Task: estimate the r²SCAN+rVV10 result for tetrakis(tert-butoxo)hafnium adsorbed on bare W(110) slab (1.48 nm² cell).
Answer: nearest-neighbour distance from the molecule's Hf to surface W 2.77 Å, nearest-neighbour distance from the molecule's O to surface W 2.11 Å, maximum Hf-O bond strain in the molecule on adsorption 15 % and q_Bader of the adsorbed molecule -0.73 e